DFT results

Within r²SCAN, substitutional Ni on the Si site (NiSi) in Si₂CN₄ [Aea2] (dopant: Ni, 12.5%) is found to have a net spin magnetization integrated over the cell of 4 Bohr magnetons and a maximum local spin moment of 1.856 Bohr magnetons.